DFT results

- WCl6/monolayer MoS2, freestanding, intact molecule, surface coverage 0.72 nm^-2: rev-vdW-DF2//r2SCAN+rVV10 (remark: not checked against measurements) E_ad (negative values indicate attraction to the surface) -0.50 eV